At the RPA@PBEsol//r²SCAN+rVV10 level, NH2/TiN(100), clean surface (coverage 0.86 per nm², intact) (remark: not checked against measurements) shows an adsorption energy E_ads (negative = exothermic) of -2.66 eV.